* PbNbS₃ [P2]: r2SCAN meta-GGA S p-orbital weight at the Fermi level EF 43 %
* Rb4Sc5S10 [C2/m]: r2SCAN meta-GGA S p-orbital weight at the Fermi level EF 93 %